formula; space group; functional; remark; highest zone-center phonon frequency [cm⁻¹]
Hf2CoSi2; C2/m; SevenNet-0 (machine-learned potential); without LO-TO splitting; 399
Ti3MoAl2; P-3m1; PET-OMAD-S (machine-learned potential); without LO-TO splitting; 367